Calculated properties

MoSi6W2 in C222, #21 (biaxial ε∥ = +0.75%, (001) plane) was studied in PBEsol, where its longest distance from Si to its first shell of neighbours equals 2.692 Å and its strain normal to the (001) plane equals -0.474 %.

FeB-type titanium monosilicide in Pnma, #62 (at p = 2.5 GPa) was studied in PBEsol, where its longest distance from Si to its first shell of neighbours equals 2.726 Å and its change in volume equals -1.549 %.

Within PBE, GeSiTaZr in Pmm2, #25 (at p = 4 GPa) is found to have a longest distance from Si to its first shell of neighbours of 3.183 Å and a change in volume of -2.887 %.

Ge3Si7Sn2 in Cm, #8 (uniaxial strain ε = +3% along [001]) was studied in r2SCAN, where its longest distance from Si to its first shell of neighbours equals 2.543 Å and its mean transverse strain equals -0.489 %.